Within PBEsol, Ag4Cu (space group P4/mmm) is found to have a formation energy per atom of 0.04 eV/atom.
Ti12SnPb3 (space group Imm2) was studied in vdW-DF-C09 (remark: doubtful: it includes the strain energy of another functional's geometry), where its formation energy per atom equals -0.15 eV/atom.
ZrMn3In6 (space group Pm) was studied in HSE06, where its formation energy per atom equals -0.08 eV/atom.
Sc3SiSe (space group P21/m) was studied in r2SCAN+rVV10 (remark: doubtful: it includes the strain energy of another functional's geometry), where its formation energy per atom equals -1.08 eV/atom.